Computed values

At the HSE06 level, defect chalcopyrite zinc indium telluride shows a computed Eg^dir of 1.69 eV. In the lab, ZnIn2Te4 (I-4) shows a smallest direct gap of 1.87 eV (reflectivity).

At the HSE06 level, chalcopyrite MgSnP2 shows a computed Eg^dir of 2.15 eV and a computed band gap including spin-orbit coupling of 2.14 eV.

According to HSE06, TaNbO4 [I41/a] has a computed Eg^dir of 1.68 eV.

According to HSE06, trigonal MgGeTeO6 [P-31c] has a computed Eg^dir of 5.00 eV, a crystallographic density Dx of 5.47 g/cm³ and an energy relative to the most stable decomposition products of -10 meV atom⁻¹.

According to HSE06, SrGaGeH [P3m1] has a computed Eg^dir of 1.32 eV and a computed band gap including spin-orbit coupling of 0.95 eV.

At the HSE06 level, MgZn4Te5 [P3m1] shows a computed Eg^dir of 2.27 eV and a computed band gap including spin-orbit coupling of 1.97 eV.

According to HSE06, Cu2CdGeTe3S [Cm] has a computed Eg^dir of 0.77 eV and a computed band gap including spin-orbit coupling of 0.61 eV.

At the HSE06 level, tetragonal Zn2GeTe4 [I-4] shows a computed Eg^dir of 1.22 eV, a computed band gap including spin-orbit coupling of 0.86 eV, a crystallographic density Dx of 5.56 g/cm³ and an energy relative to the most stable decomposition products of 23 meV atom⁻¹.